Calculated properties

We ran GGA-PBEsol on Ar solute substituting for Nb at the screw dislocation with Burgers vector 1/2⟨111⟩ in niobium in Im-3m (Burgers vector 1/2⟨111⟩, line along ⟨111⟩, one defect per 8.5 Å of line) and found that its distance from Ar to its nearest atom (at the core) is 2.64 Å, its Löwdin charge of Ar (at the core) is 0.42 e, its distance of its best site from the core's centre is 1.0 Å and its excess Voronoi volume of its best site in the clean core is 2.8 %.